{"formula": "stumpflite (PtSb)", "case": "+2% biaxial strain in the (11-20) plane, other dimensions held", "xc": "PET-OMAD-S (machine-learned potential)", "remark": "without LO-TO splitting", "highest-frequency Γ mode without LO–TO splitting [cm⁻¹]": 156}
{"formula": "CaF2-type PtGa2", "case": "+1.6% biaxial strain in the (001) plane", "xc": "DFT-r2SCAN", "D(E) averaged from about 0.2 eV below to about 0.2 eV above EF [states/eV per atom]": 0.360, "average vF [10⁵ m/s]": 11.12, "strain energy per atom [meV atom⁻¹]": 2.429, "mean in-plane stress (negative in compression) [GPa]": 1.386}
{"formula": "Zn2AsBr", "sg": "R3m", "case": "+2.25% uniaxial strain along [11-20]", "xc": "PET-OMAD-S (machine-learned potential)", "lowest zone-center optical phonon frequency (negative if imaginary) [cm⁻¹]": 37.56}
{"formula": "InGaN2", "sg": "P3m1", "xc": "DFT-r2SCAN", "hole effective mass mh* harmonically averaged over directions [mₑ]": 0.241}
{"formula": "LaYO3", "sg": "P3m1", "case": "+2.4% biaxial strain in the (0001) plane", "xc": "DFT-PBEsol", "me* [mₑ]": 0.96}
{"formula": "VCo3", "sg": "I4/mmm", "xc": "MACE-MPA-0 (machine-learned potential)", "remark": "without LO-TO splitting", "highest-frequency Γ mode without LO–TO splitting [cm⁻¹]": 226}
{"formula": "PbZrO2Se", "sg": "P4/mmm", "xc": "DFT (LDA)", "Debye temperature from elastic wave velocities [K]": 349.0}
{"formula": "SnSi2C3", "sg": "P3m1", "xc": "PET-OMat-S (machine-learned potential)", "arithmetic mean of the Voigt and Reuss shear moduli [GPa]": 130.1, "Young's modulus E in the Hill approximation [GPa]": 310.6, "elastic constant C11 [GPa]": 352.2, "elastic constant C12 [GPa]": 72.81, "elastic constant C13 [GPa]": 63.66, "elastic constant C33 [GPa]": 417.3}
{"formula": "In8PAs7", "sg": "I-42m", "case": "+1.5% biaxial strain in the (110) plane", "xc": "GFN1-xTB (tight binding)", "V/N [Å³ per atom]": 28.3}
{"formula": "In4N3Cl3", "case": "freestanding sheet", "xc": "DFT-PBE", "remark": "doubtful", "IP [eV]": 5.94}
{"formula": "Ca2TiSnO6", "sg": "I4/m", "case": "on the lattice of Pb2TiSnO6", "xc": "DFT-PBEsol", "remark": "without LO-TO splitting", "highest-frequency Γ mode without LO–TO splitting [cm⁻¹]": 720}
{"formula": "calcite-type GaBO3", "sg": "R-3c", "case": "-1.5% uniaxial strain along [1-100]", "xc": "GLLB-SC", "remark": "doubtful", "hole effective mass mh* harmonically averaged over directions [mₑ]": 1.358}